{"formula": "bare (0001)-oriented slab of hexagonal La2O3", "case": "N atom (bonded to 2 O and La of the surface) of reacted NF3 (split into NO (with O from the slab, on La and O) and 3 × F (on La)), 0.83 nm⁻² coverage", "xc": "r2SCAN on r2SCAN+rVV10 geometries", "remark": "other products may be lower", "ground-state Bader charge of N [e]": 0.52}